First-principles data

- interstitial H near the interface of SiO2 on relaxed Si0.25Ge0.75(001), 0.4 Å into the Si0.25Ge0.75 from interface 1, bonded to 2 Si at charge +1, bonded to 1 Si at charge -1: TASK (remark: one site in one model; its rebonding leaves an atom further out short of a bond; the same calculation in HSE06 missed its lab check) transition level above valence band of Si0.25Ge0.75 (+1/-1) 0.31 eV